{"compound": "diffusion of the interstitial B in bulk tetragonal WSi2", "method": "DFT-PBEsol", "remark": "the same calculation in r2SCAN missed its lab check", "migration barrier [eV]": 1.54}
{"compound": "diffusion of the B interstitial or interstitialcy along the Σ3 (111)[1-10] symmetric tilt grain boundary in diamond-cubic Si", "system": "defect charge state 0", "method": "DFT-r2SCAN", "remark": "not checked against measurements; a filled level lies in the conduction band, so the defect's own charge may not be the cell's", "migration barrier (along [1-10]) [eV]": 0.48, "migration barrier (along [11-2]) [eV]": 0.48, "migration barrier in the easiest direction minus the bulk's [eV]": 0.21, "migration barrier in the easiest direction minus the bulk's, plus the segregation energy [eV]": -0.05}